DFT results

crystal; space group; system; lab value; method; shear modulus [GPa]; modulus of elasticity [GPa]
Mn₁₇Fe₁₃O₄₀; P-1, triclinic; -; -; r2SCAN+U; 58; 157
KBa₄Be₄V₂O₆(BO₃)₄ICl₂; P4₂nm, tetragonal; -; -; PBEsol; 30; 74
KNaCu₆S₄; R-3m, rhombohedral; -; -; r2SCAN; 11; 29
Ge₂SbAs₃; Pmc2₁, orthorhombic; -; -; r2SCAN+rVV10; 19; 47
PrMoN₃; I4₁, tetragonal; -; -; r2SCAN; 64; 167
HfGeTe; P4/nmm, tetragonal; -; -; r2SCAN+D4; 38; 89
Li₃MgUO₄N; Cm, monoclinic; -; -; r2SCAN; 69; 171
Ag₂CdP₈; P2₁/c, monoclinic; -; -; r2SCAN+rVV10; 31; 80
LuTaC₂; R-3m, rhombohedral; -; -; r2SCAN; 183; 434
CaTiTaVCo₂RuSb₄; R3m, rhombohedral; -; -; PBEsol; 55; 141
Ga₃Mo₄Se₁₀S; P321, trigonal; -; -; r2SCAN+rVV10; 19; 50
Pa₂Fe₃Co; R-3m, rhombohedral; -; -; r2SCAN; 36; 98
ScTiS₃; R-3, rhombohedral; -; -; r2SCAN; 44; 108
CoSbTe; Pca21; -; -; r2SCAN; 78; 186
ErMgHg₂; Fm-3m, cubic; -; -; LDA; 31; 83
wurtz-stannite Ag₂CdGeS₄; -; -; -; r2SCAN; 16; 43
CoNi; I41/amd; -; CoNi (fcc, Fm-3m): shear modulus 69.6 GPa, Young's modulus 183.4 GPa (tensile test); r2SCAN; 112; 287
NaV₂Te₄; C2/m, monoclinic; -; -; PBEsol; 16; 41
In4S3; P42/m; -; -; r2SCAN; 12; 30
Mg₂ZnF₆; Cmmm, orthorhombic; -; -; r2SCAN; 48; 126
Cs₂TlAs₄P₃; Cc, monoclinic; -; -; r2SCAN+rVV10; 5; 14
Nb₂SiTe₄; C2/c, monoclinic; spin polarization neglected; -; r2SCAN+rVV10; 25.1; 62.3
Au₂Zn₃; Fdd2, orthorhombic; -; -; r2SCAN+rVV10; 18; 52
PtSnO4; P2/m; -; -; r2SCAN; 92; 242